{"formula": "CuAu-ordered GaAlAs2", "sg": "P-4m2", "xc": "HSE06 with spin–orbit coupling", "intrinsic σ/τ along the a axis at 900 K [×10¹⁸ per Ω m s]": 0.00015, "intrinsic σ/τ along c at 900 K [×10¹⁸ per Ω m s]": 0.00013}